First-principles data

Ga5PtSc3 [P-62m, No. 189], (10-10) facet, d_slab = 5.7 Å by r²SCAN+SOC => electron work function 3.85 eV
AlNi2V [P4/mmm, No. 123], (110) facet, d_slab = 5.6 Å by DFT (LDA) => electron work function 4.71 eV
Ag5Sc [P4/mmm, No. 123], Li substituting for Ag (Li_Ag) (next to 9 Ag and 1 Sc), substituted fraction x = 1/20 by DFT (r2SCAN) => a 3.434 angstrom, cell parameter along the c axis 9.169 angstrom, mean distance between the dopant and its 10 nearest neighbours 2.858 angstrom, ΔV_atom/V_atom -0.506 %
zinc-blende ZnPo, (110) facet, d_slab = 6.7 Å by r²SCAN+D3(BJ)-ATM+SOC => CBM depth below vacuum 3.52 eV
VW3Ir4 [Imm2] by HISS => N(E) within ~0.4 eV of EF 0.408 states/eV per atom
Ga7N3As4 [R3, No. 146] by DFT (r2SCAN) => a 9.602 angstrom, cell parameter along the c axis 8.935 angstrom
Ga4ZnMn5 [P4/mmm, No. 123], (110) facet, d_slab = 7.6 Å by DFT (PBEsol) => surface energy γ 1.77 J/m²
ScAlTa2O8 [Cmmm] by DFT (PBEsol) => hole effective mass (harmonic mean over directions) 1.957 m_0, VRH shear modulus G 107.3 GPa, VRH Young's modulus 275.3 GPa, Voigt-Reuss-Hill Poisson ratio ν_VRH 0.282, polycrystalline P-wave velocity 7.089 km/s
Fe3RuTa2 [P63/mmc, No. 194], (10-10) facet, d_slab = 12.4 Å by DFT (r2SCAN) => magnetization M 1.20 μB per atom
InYMg [P-62m, No. 189], Zn substituting for Mg (Zn_Mg), doped with 11.1% zinc by DFT (r2SCAN) => a 7.475 angstrom, cell parameter along the c axis 4.652 angstrom, mean distance between the dopant and its 12 nearest neighbours 3.241 angstrom, ΔV_atom/V_atom -1.288 %
Cu2HgGeSSe3 [Cm], (010) surface, 16.1 Å film by DFT (r2SCAN) => surface energy γ 0.47 J/m²
RuTlCs2F6 [Fm-3m, No. 225] by DFT (r2SCAN) => average volume per atom 20.0 Å³ per atom
Ni6Ir2Mn [P-1, No. 2], (100) facet, d_slab = 8.6 Å by PET-OMat-S (machine-learned potential) (remark: not the ground state) => surface energy γ 2.74 J/m²
TaNi6Ga [P-6m2], neutral O interstitial, 24-atom cell by DFT (PBEsol) => N(E) within ~0.4 eV of EF 0.579 states/eV per atom
Si7C5Ge2 [Imm2, No. 44], neutral Si self-interstitial (Si_i), vs. pure elements, 28 atoms/cell by r²SCAN+SOC (remark: doubtful: it includes the strain energy of another functional's geometry) => E_f 3.25 eV
ScGdSi [I4/mmm, No. 139], (100) facet, d_slab = 4.2 Å by PBEsol+SOC => N(E) within ~0.2 eV of EF 1.904 states/eV per atom, largest on-site spin moment 6.883 μ_B, largest absolute orbital contribution to an atom's magnetic moment 0.117 μ_B